First-principles data

wurtzite gallium nitride, N–Fe defect pair (N_i–Fe_Ga), charge +1, spin 5/2, about C1 symmetry, nucleus: Ga with 4 N at 1.89 to 1.91 Å, 3.63 Å from the atom with the most spin by r²SCAN on HSE06 geometries (remark: a state with opposed spins is lower; not HSE06's ground state) -> quadrupole coupling eQVzz/h of ⁶⁹Ga 43.7 MHz, net spin on the atom (in its Voronoi cell) -0.009 electrons
a-Zn2SiO4, reaction Si-O + NH3 → Si-NH2 + H-O of one molecule with one Si-O bond, for cleavage of one typical Si–O bond of length 1.63 Å, Si center bound to 4 O, departing O bound to 1 Si and 2 Zn, angles at O of 124° and 129° to the bond by r²SCAN+rVV10 (remark: a learned potential made the glass; other bonds change too; the attacked bond doesn't fully break; counted from a lower form of the glass) -> zero-point correction to the transition-state energy (relative to the free gas and the empty glass) 0.06 eV, zero-point correction to the reaction energy (from the free gas and the empty glass) 0.14 eV